Simulation summary

Q: What does HSE06 give for a nitrogen–fluorine defect pair (N_O–Fᵢ) in baddeleyite-type hafnium oxide (charge -1, spin 1/2, on the O site with 3 Hf at a mean 2.08 Å, about C1 symmetry, nucleus: Hf with 7 O at 2.05 to 2.31 Å and 1 F at 2.20 Å, 4.19 Å from the atom with the most spin) (remark: this charge is never the stable one; the isotropic part lacks core polarization)?
A: The ¹⁷⁷Hf Fermi contact hyperfine interaction is 5.11 MHz and the ¹⁷⁷Hf dipolar HFC A_dip (A∥ = A_iso + 2A_dip) is 0.76 MHz.

Q: What does PBEsol ΔSCF on r²SCAN+rVV10 geometries give for an N atom (in C12H31MoN4; bonded to 2 C and Mo) of reacted Mo(NtBu)2(NMe2)2 (turned into C12H31MoN4 (with H from the slab, on O)) on amorphous SiO₂ with 4.1 OH groups/nm² (surface coverage 0.34 nm⁻²) (remark: its lab check passed, but had no case like this; one small patch, and a learned potential made the glass; the surface is metastable, as it has a lower form; other products may be lower)?
A: The N 1s core-electron binding energy (CEBE) from the adsorbate-free substrate's vacuum level on a scale anchored to one measured line is 403.21 eV.

Q: What does LAK on r²SCAN geometries give for an In atom (bonded to 5 O; 2.80 Å from the defect) at interstitial H (charge -1; as a hydroxyl; nearest metals In at 2.5 Å, Ga at 2.6 Å, In at 2.8 Å, In at 2.8 Å and Zn at 2.9 Å) in amorphous InGaZnO4 of low density (5.53 g/cm³) (remark: such values missed their lab check, which had only other elements; a learned potential made the glass; it may ionize in a larger cell; metals trap two of the electrons, and in HSE06 such forms are almost never as stable as charge +1)?
A: The C_Q(¹¹⁵In) is 160 MHz.

Q: What does RPBE on rescaled r²SCAN geometries give for a free-standing 5.06 nm thick (110) film of copper [Fm-3m, No. 225] (40-atomic-layer-thick film)?
A: The DOS at EF is 0.333 states/(eV atom).

Task: estimate the r2SCAN result for an H atom (of a hydroxyl; nearest O at 0.967 and 2.45 Å; its O has Ga at 2.15 Å (which has 5 O), In at 2.16 Å (5 O)) at interstitial H (charge +1; as a hydroxyl; nearest metals Ga at 2.6 Å, In at 2.6 Å, In at 2.6 Å, In at 3.0 Å and Zn at 3.2 Å) in amorphous oxide with a metal composition of In:Ga:Zn = 3:1:1 (remark: such values missed their lab check, which had only other elements; a learned potential made the glass).
Answer: C_Q(²H) 0.300 MHz and ηQ 0.03

Task: estimate the PBEsol on rescaled r²SCAN geometries result for C trapped at a vacancy of Au in purple plague [Fm-3m, No. 225] (C uptake from CH₄ with H₂ evolution, at a site bordered by 6 Al, counting the cost of creating the vacancy by moving one Au to its elemental phase) (remark: not checked against measurements).
Answer: energy of solution ΔE_sol (ZPE not included) 4.98 eV and E_sol incl. r2SCAN ZPE 4.37 eV

Q: What does ωB97M-V//ωB97X-D3(BJ) give for the gas-phase ligand-exchange reaction MoF₆ + Al(CH₃)₂Cl → MoClF₅ + Al(CH₃)₂F (remark: not checked against measurements)?
A: The enthalpy of reaction at 298 K is 11.4 kJ/mol, the reaction Gibbs energy ΔrG at 100 °C and 1 bar is 5.2 kJ/mol, the reaction Gibbs energy ΔrG at 200 °C and 1 bar is 3.6 kJ/mol, the reaction Gibbs energy ΔrG at 300 °C and 1 bar is 2.0 kJ/mol and the reaction Gibbs energy ΔrG at 400 °C and 1 bar is 0.4 kJ/mol.

Q: What does HSE06 on r²SCAN+rVV10 geometries give for Ca-doped polar orthorhombic Hf₀.₅Zr₀.₅O₂ (Pca2₁) with Ca on 3.12% of cation sites and charge-compensating vacancies on 1.56% of O sites (film orientation (001), +3% biaxial strain, single quasi-random Zr₁₆Hf₁₅CaO₆₃ supercell, lowest unconstrained path located for switching 32 formula units) (remark: not checked against measurements; the path passes a structure below both polar states; its saddle is one of uniform reversal)?
A: The ΔEsw (switching barrier) is 0.7 meV per formula unit.

Task: estimate the dielectric-dependent r²SCAN hybrid on r²SCAN geometries result for interstitial Ta at the 30° Shockley partial in silicon [Fd-3m, No. 227] (Burgers vector 1/6⟨112⟩, line along ⟨110⟩, glide plane (111), core structure: glide set, with its core atoms paired along the line, one defect per 15.4 Å of line) (remark: the same calculation in r2SCAN missed its lab check).
Answer: binding energy to the dislocation (positive = attractive) for a mid-gap Fermi level, charge state +1 at the core and 0 in the bulk 0.27 eV

Q: What does r²SCAN+rVV10 give for RuO4 adsorbed on amorphous Si3N4 with 4.3 NH2 and 4.3 NH per nm² (1.16 nm² cell) (remark: not checked against measurements; an electron probably moves on adsorption; its electronic state is in doubt; one patch of a glass that a learned potential made; the slab has a lower form)?
A: The adsorption energy for molecular (undissociated) adsorption, negative if favorable is -1.02 eV.

Q: What does optB88-vdW on rev-vdW-DF2 geometries give for an ordered monolayer of the thiol C7H8S (R-SH → RS* + H*, R = benzyl, H* on a surface anion) on bare Cu2O(111) (remark: not checked against measurements; a non-stoichiometric surface may be more stable; a small difference, which magnifies errors; at one density or more, the molecules pull a cation off the surface, and may etch it; at one density or more, includes a rearrangement of the surface)?
A: The differential reaction energy per molecule from 3.23 to 4.84 molecules/nm² (negative = favorable) is -2.0 eV.

Q: What does DLPNO-CCSD(T)/CBS//B3LYP-D4 plus ωB97M-V/SMD solvation give for the aqueous cleavage of the B-N bond of B(OH)2-NHBH2 (a cluster model of boron nitride) by HF with H3O⁺ (associative mechanism, 3 additional explicit waters, preformed etchant complex at 1 mol/L) (remark: this method missed its lab check)?
A: The TS4 free energy referenced to the infinitely separated reactants (B–N bond rupture and H transfer, 25 °C) is 34.2 kJ/mol and the Gibbs free energy of the product complex relative to the separated reactants at 25 °C is -9.7 kJ/mol.